{"compound": "surface reaction TiI4* → TiI3* + I* on aluminum-terminated Al3Ti(110) precovered with 5.7 C2H5/nm²", "system": "cell cross-section 1.4 nm^2", "method": "rev-vdW-DF2", "remark": "the saddle has no imaginary mode on a rigid slab; the program warned about an electronic state; the layer rearranges into a higher form than its reference, and a lower one may exist", "titanium-iodine distance in the activated complex (bond being broken) [Å]": 3.76, "ZPE correction to the forward barrier [eV]": -0.01}